Computed values

According to r2SCAN, against HSE06's band edges, interstitial H in BeGeSi2As2 [Cmc21] has a defect's donor level, below the conduction-band bottom of 0.88 eV, a defect's acceptor level, above the valence-band top of 0.34 eV, a defect's deepest level, from the nearer band edge of 0.34 eV and a formation energy of interstitial H⁺ at the valence-band top of 1.63 eV.